DFT results

r2SCAN+rVV10 run on TiP3N6 (C2) finished: largest local moment = 0.65 μ_B, spontaneous magnetization = 0.11 T, energy gain of the FM state over the most stable alternative spin configuration = 2 meV per magnetic atom